Simulation summary

EtI adsorbed on amorphous SiO2 with 4.1 Si-CH3 per nm², adsorbed without dissociation, 0.69/nm²; rev-vdW-DF2//r2SCAN+rVV10 (remark: not checked against measurements; one small patch, and a learned potential made the glass); E_slab+ads − E_slab − E_ads,free -0.48 eV